## YPtZnGe<sub>2</sub> (I-4m2, No. 119)
r²SCAN results
field gradient Vzz (Pt): -6.49 ×10²¹ V/m²
field gradient's asymmetry (Pt): 0.00

## Cu<sub>3</sub>GeO<sub>2</sub>(PO<sub>4</sub>)<sub>2</sub> (P2<sub>1</sub>/m, No. 11), T/K = 300
r²SCAN results
frequency below which heat is carried (90%): 195 cm-1